compound; symmetry; functional; net magnetization [μB per atom]
Pd4Te3; I-43d, #220; r2SCAN meta-GGA; 0.00